Simulation summary

compound & symmetry & case & method & remark & result \\
\hline
Tl$_{4}$SbBi$_{3}$ & P$\bar{4}$3m & - & AM05 & - & average volume per atom 41 Å³ per atom \\
Cs₄H₄TeSSe₂ & Cm & - & PBEsol & doubtful & hole effective mass (harmonic mean over directions) 0.913 m_e \\
scandium tantalate & I4$_{1}$md & - & LDA & doubtful: it includes the strain energy of another functional's geometry & E$_{form}$ -3.6 eV per atom \\
KY2F7 & Cmmm & on the lattice of KSc2F7 & PBEsol & without LO-TO splitting & highest optical phonon frequency at Γ 645 cm^-1 \\